DFT results

Within PBEsol, Fe2Rh5AuAl4 (space group #139) (remark: doubtful: the cell and its end members may not have kept one structure) is found to have an energy of mixing from FeRh3Al2 and FeAu3Al2 in the P4/mmm structure of 49.90 meV/atom.